Calculated properties

We ran r2SCAN+SOC on Al<sub>4</sub>NP<sub>2</sub>Sb [P-4m2, No. 115] ((110) biaxial strain, ε = +0.8%) and found that its elastic strain energy is 1.179 meV atom⁻¹ and its average of the two in-plane principal stresses (tension taken as positive) is 1.218 GPa.
We ran rigid-ion Morse (force field) on MgZn<sub>3</sub>O<sub>4</sub> [P-43m, No. 215] (uniaxially strained by -1.5% along [001]) and found that its elastic strain energy is 0.316 meV atom⁻¹ and its σ (uniaxial, tension positive) is -0.547 GPa.
We ran PBEsol on Na<sub>2</sub>Li<sub>2</sub>SnO<sub>4</sub> [C2/m, No. 12] (uniaxially strained by +1.5% along [100]) and found that its elastic strain energy is 0.883 meV atom⁻¹ and its σ (uniaxial, tension positive) is 1.593 GPa.
We ran PET-OMAD-S (machine-learned potential) on SnSi3 [Cmcm] (-2% biaxial strain in the (001) plane) and found that its elastic strain energy is 7.574 meV atom⁻¹ and its average of the two in-plane principal stresses (tension taken as positive) is -2.629 GPa.
We ran PBEsol on AlBP<sub>2</sub> [P-4m2, No. 115] (uniaxially strained by -1% along [110]) and found that its elastic strain energy is 0.653 meV atom⁻¹ and its σ (uniaxial, tension positive) is -1.226 GPa.
We ran r²SCAN on stannite-type Cu<sub>2</sub>ZnSiTe<sub>4</sub> ((100) biaxial strain, ε = -2.4%) and found that its elastic strain energy is 7.728 meV atom⁻¹ and its average of the two in-plane principal stresses (tension taken as positive) is -1.987 GPa.
When GaAl<sub>4</sub>P<sub>2</sub>As<sub>3</sub> [I-4m2, No. 119] (uniaxially strained by -0.75% along [110]) is calculated with PET-OMat-S (machine-learned potential), the elastic strain energy is 0.263 meV atom⁻¹ and the σ (uniaxial, tension positive) is -0.535 GPa.
We ran TM on RhSn2 [I4/mcm] (+2% biaxial strain in the (001) plane) (remark: doubtful) and found that its elastic strain energy is 10.83 meV atom⁻¹.
When ZnAlPS [R3m] (-1% biaxial strain in the (10-10) plane) is calculated with PBEsol, the elastic strain energy is 2.173 meV atom⁻¹ and the average of the two in-plane principal stresses (tension taken as positive) is -1.568 GPa.
We ran PET-OMat-S (machine-learned potential) on Rb<sub>2</sub>HfBr<sub>4</sub>I<sub>2</sub> [C2/m, No. 12] (uniaxially strained by -1.2% along [010]) and found that its elastic strain energy is 0.194 meV atom⁻¹ and its σ (uniaxial, tension positive) is -0.133 GPa.
We ran r2SCAN+D3(BJ) on TeSe<sub>3</sub>O<sub>8</sub> [Ama2, No. 40] (uniaxially strained by -2% along [010]) and found that its elastic strain energy is 0.545 meV atom⁻¹ and its σ (uniaxial, tension positive) is -0.587 GPa.
We ran PBEsol on ZnO (zinc oxide) ((10-10) biaxial strain, ε = +1.6%) and found that its elastic strain energy is 2.839 meV atom⁻¹ and its average of the two in-plane principal stresses (tension taken as positive) is 2.958 GPa.